r2SCAN with semicore states run on amorphous phase of InGaZnO₄ (3 K/ps quench), Ga atom (bonded to 5 O at 1.90 to 2.02 Å), defect-free, quenched sample 8 (remark: such values missed their lab check; a learned potential made the glass) finished: ⁷¹Ga QCC (C_Q) = 11.1 MHz
HSE06-D3(BJ)//r2SCAN+rVV10 run on amorphous SiO₂ with 4.1 OH per 100 Å² of surface, reaction [C2H3O2]* + Ru(PhEt)(Et-chd) → [C2H3O2]Ru(PhEt)* + Et-chd (Ru(PhEt)(Et-chd) = (1-ethyl-1,4-cyclohexadiene)(ethylbenzene)ruthenium) at a full inhibitor layer of acetic acid (bound by AcOH + OH* → C2H3O2* + H2O; 3.4 per nm²), less one molecule per cell,, 1.45 nm² cell (remark: not checked against measurements; from a constrained structure, not a true saddle; one patch of a glass that a learned potential made; the products lie above the transition state; the slab has a lower form) finished: apparent activation energy relative to the separated reactants = 1.69 eV
DD-RSH-CAM run on baddeleyite-type HfO₂, Hf-site Bi (BiHf) finished: shortest Bi–O bond length, q = +1 = 2.05 Å, Bi displacement from the ideal lattice site, charge state +1 = 0.03 Å, shortest Bi–O bond length, q = -1 = 2.14 Å, Bi displacement from the ideal lattice site, charge state -1 = 0.09 Å
transition-state theory on HSE06-D3(BJ)//r2SCAN+rVV10 run on amorphous Si3N4 with 4.3 NH2 and 4.3 NH per nm², reaction Ru(tmm)(CO)3 → Ru(tmm)(CO)2* + CO (Ru(tmm)(CO)3 = tricarbonyl(trimethylenemethane)ruthenium) at a full inhibitor layer of benzoic acid (bound by PhCOOH + NH2* → C7H5O2* + NH3; 4.3 per nm²), less one molecule per cell,, 1.16 nm² cell, gas at 10 Pa (remark: not checked against measurements; a higher saddle may lie on the way; from a constrained structure, not a true saddle; its edge-sharing tetrahedra may be unusually reactive; one patch of a glass that a learned potential made; the slab has a lower form; with estimated vibrations) finished: log10(net TOF / s⁻¹) at 150 °C, without competing reactions = -33.7, log10(net TOF / s⁻¹) at 250 °C, without competing reactions = -27.3, log10(net TOF / s⁻¹) at 350 °C, without competing reactions = -23.0
harmonic transition-state theory on r2SCAN+rVV10//rev-vdW-DF2 run on conversion of surface-bound cyclo[C(CH₂CH₃)CH(O)CHCHCHCH] to cyclo[C(CH₂CH₂)CH(O)CHCHCHCH] by O adatoms, with OH* as co-product, on Ru(101̄5) (remark: the same calculation in rev-vdW-DF2 missed its lab check on barriers) finished: log10 k_fwd (s⁻¹ per site, unit coverages) at 200 °C = -4.4, log10 k_fwd (s⁻¹ per site, unit coverages) at 300 °C = -1.4, log10 k_fwd (s⁻¹ per site, unit coverages) at 400 °C = 0.6, lg(k_rev/s⁻¹) at 300 °C, site-normalised, unit coverages = -1.3
PBEsol on HSE06 geometries run on HfZrO₄ in Pc, Hf-site La (LaHf), polar orthorhombic phase, Hf and Zr in alternate (001) planes, charge 0, spin 1/2, about C1 symmetry, nucleus: O with 1 Hf at 2.02 Å, 1 Zr at 2.15 Å, 1 O at 2.28 Å and 1 La at 2.51 Å, 2.28 Å from the atom with the most spin (remark: a lower, rearranged state exists; the defect's images may have set the spin's place) finished: ¹⁷O isotropic hyperfine coupling constant = -28.8 MHz, axial component of the ¹⁷O hyperfine tensor, (A∥ − A_iso)/2 = -54.6 MHz, ¹⁷O quadrupolar coupling constant CQ = -5.30 MHz, ∫(ρ↑ − ρ↓) dV over the atom's Voronoi cell = 0.355 electrons
r2SCAN-D4//ωB97X-D3(BJ) run on the gas-phase dissociative electron attachment e⁻ + Si(SiH3) → Si + SiH3⁻ (remark: not checked against measurements) finished: thermochemical threshold at 0 K = 1.14 eV
r2SCAN+rVV10 run on hydrogen-passivated silicon (111) surface, reaction Ge2H6(g) + H* → GeH3* + GeH4(g) (exchange with a surface group; the molecule's Ge atom gives one of its own H atoms to the leaving group, and takes the surface's) at a surface Si atom, 1.15 nm² cell finished: d_Ge-Si (new bond, final state) = 2.38 Å, d_Ge-H (new bond, final state) = 1.53 Å